Calculated properties

Zr2TiN3 [Immm] by LDA -> density of electronic states g(E) within roughly 0.2 eV on either side of the Fermi level 0.392 states/eV per atom
Nb$_3$WS$_4$Se$_4$, atomically thin sheet, uniaxially strained in-plane by +3%, normal to a shortest lattice vector by WC -> density of electronic states g(E) within roughly 0.2 eV on either side of the Fermi level 0.629 states/eV per atom
W$_3$GeSi$_5$ [Imm2, #44] by TPSS (remark: doubtful) -> density of electronic states g(E) within roughly 0.2 eV on either side of the Fermi level 0.101 states/eV per atom
NbZrN2 [P3m1], +2.25% shear strain between [0001] and [1-100] by r2SCAN+rVV10 -> density of electronic states g(E) within roughly 0.2 eV on either side of the Fermi level 0.654 states/eV per atom, Fermi-surface average of v$_F$ 3.048 10⁵ m/s
L12-ordered AgAu$_3$, (001) in-plane biaxial strain of +1.5% by PBE -> density of electronic states g(E) within roughly 0.2 eV on either side of the Fermi level 0.254 states/eV per atom, Fermi-surface average of v$_F$ 10.18 10⁵ m/s
Ni3Al4 [C2/m], -1.2% biaxial strain in the (100) plane by PBEsol -> density of electronic states g(E) within roughly 0.2 eV on either side of the Fermi level 0.479 states/eV per atom, elastic strain energy 1.409 meV atom⁻¹, mean biaxial stress (tension positive) -1.571 GPa
FeNiB$_2$ [I$\bar{4}$m2, #119] by PBEsol -> density of electronic states g(E) within roughly 0.2 eV on either side of the Fermi level 0.623 states/eV per atom, spin polarisation near the Fermi level -44.70 %, highest spin moment of any atom 1.085 μB
hexagonal Fe$_3$Sn, non-spin-polarized by MS2 -> density of electronic states g(E) within roughly 0.2 eV on either side of the Fermi level 2.888 states/eV per atom